| formula | symmetry | functional | remark | top optical phonon [cm⁻¹] |
|---|---|---|---|---|
| FeCo₄Ni₄ | I4/mmm, no. 139 | EAM (force field) | without LO-TO splitting | 275 |